Calculated properties

SevenNet-l3i5 (machine-learned potential) predicts that BaCaAg2Zn2 (P-3m1) (remark: without LO-TO splitting) has a maximum zone-center phonon frequency (no LO-TO splitting) of 184 cm-1. PET-MAD-S 1.6 (machine-learned potential) gives Cs2TlSb (Imm2) (remark: without LO-TO splitting) a maximum zone-center phonon frequency (no LO-TO splitting) of 120 cm-1. MACE-MPA-0 (machine-learned potential) gives Au₃Pd₈ (No. 12) (remark: without LO-TO splitting) a maximum zone-center phonon frequency (no LO-TO splitting) of 174 cm-1. MACE-MPA-0 (machine-learned potential) gives Co₄PdSc₅ (No. 123) (remark: without LO-TO splitting) a maximum zone-center phonon frequency (no LO-TO splitting) of 264 cm-1. PET-OMat-S (machine-learned potential) gives MoPd₁₂ (No. 204) (remark: without LO-TO splitting) a maximum zone-center phonon frequency (no LO-TO splitting) of 210 cm-1. GGA-PBEsol gives double perovskite AlCa₂NbO₆ (remark: without LO-TO splitting) a maximum zone-center phonon frequency (no LO-TO splitting) of 813 cm-1. GGA-PBEsol predicts that Pd₆SiZn (No. 139) (remark: without LO-TO splitting) has a maximum zone-center phonon frequency (no LO-TO splitting) of 285 cm-1. MACE-MPA-0 (machine-learned potential) gives AuIr₂Mg₃Y₃ (No. 189) (remark: without LO-TO splitting) a maximum zone-center phonon frequency (no LO-TO splitting) of 277 cm-1. GGA-PBEsol predicts that BaF₆Re (No. 166) (remark: without LO-TO splitting) has a maximum zone-center phonon frequency (no LO-TO splitting) of 620 cm-1. r²SCAN gives Ca₂Ga₆La (No. 191) (remark: without LO-TO splitting) a maximum zone-center phonon frequency (no LO-TO splitting) of 255 cm-1. PET-MAD-S 1.6 (machine-learned potential) predicts that C₆Hf₃Nb₂Ta (No. 12) (remark: without LO-TO splitting) has a maximum zone-center phonon frequency (no LO-TO splitting) of 688 cm-1. PET-MAD-S 1.6 (machine-learned potential) predicts that Pt₅Ti (No. 65) (remark: without LO-TO splitting) has a maximum zone-center phonon frequency (no LO-TO splitting) of 239 cm-1. PET-MAD-S 1.6+D3(BJ) (machine-learned potential) gives MoSSe₃W (No. 6) (remark: without LO-TO splitting) a maximum zone-center phonon frequency (no LO-TO splitting) of 399 cm-1. PET-MAD-S 1.6 (machine-learned potential) gives Au₂Cu₂SbSn (No. 107) (remark: without LO-TO splitting) a maximum zone-center phonon frequency (no LO-TO splitting) of 168 cm-1. SevenNet-0 (machine-learned potential) gives Ge₄LaNi₂Y (No. 38) (remark: without LO-TO splitting) a maximum zone-center phonon frequency (no LO-TO splitting) of 288 cm-1. PET-OMat-S (machine-learned potential) gives Cu₅Pt₄ (No. 139) (remark: without LO-TO splitting) a maximum zone-center phonon frequency (no LO-TO splitting) of 219 cm-1. LDA predicts that VIrAl2 (Fm-3m) (remark: without LO-TO splitting) has a maximum zone-center phonon frequency (no LO-TO splitting) of 341 cm-1. GGA-PBEsol predicts that InMg₂NaSe₄ (No. 121) (remark: without LO-TO splitting) has a maximum zone-center phonon frequency (no LO-TO splitting) of 269 cm-1. SevenNet-0 (machine-learned potential) predicts that CsPdTe (No. 12) (remark: without LO-TO splitting) has a maximum zone-center phonon frequency (no LO-TO splitting) of 189 cm-1. PET-MAD-S 1.6 (machine-learned potential) gives IrAg2Zn8 (Immm) (remark: without LO-TO splitting) a maximum zone-center phonon frequency (no LO-TO splitting) of 221 cm-1. PET-MAD-S 1.6 (machine-learned potential) gives Al₂MgZn₂ (No. 139) (remark: without LO-TO splitting) a maximum zone-center phonon frequency (no LO-TO splitting) of 337 cm-1. SevenNet-l3i5 (machine-learned potential) gives BaMnO₆W (No. 149) (remark: without LO-TO splitting) a maximum zone-center phonon frequency (no LO-TO splitting) of 739 cm-1. GGA-PBEsol gives CaMgAuIn (C2/m) (remark: without LO-TO splitting) a maximum zone-center phonon frequency (no LO-TO splitting) of 253 cm-1. PET-MAD-S 1.6 (machine-learned potential) gives Ca₂Cu₉Sr (No. 12) (remark: without LO-TO splitting) a maximum zone-center phonon frequency (no LO-TO splitting) of 226 cm-1.